* Bi2GeS7Sb2 (space group P-3m1): DFT (r2SCAN) hole effective mass (harmonic mean over directions) 0.693 m0
* AlCuPd2 (space group P4/mmm): DFT (r2SCAN) volume 14 Å³ per atom
* cubic PbZrO3 (space group Pm-3m): hybrid DFT (HSE06) enthalpy of formation -2.5 eV per atom
* Sr5Cu (space group P4/mmm): SevenNet-0 (machine-learned potential) enthalpy of formation 0.0 eV per atom